compound, symmetry, method, remark, volume per atom [Å³ per atom]
SrFe₂HfO₆, Imm2, PBEsol, not the ground state, 10.7